Calculated properties

With r²SCAN+rVV10, we obtain for the reaction Si(SiH3)4(g) + H* → Si(SiH3)3* + SiH4(g) (exchange with a surface group; the two bonds swap partners) at a surface Ge atom on (2×1) phase of H-covered Ge(001) (2.56 nm² cell) a bond distance of the new Si-Ge bond in the product state of 2.40 angstrom.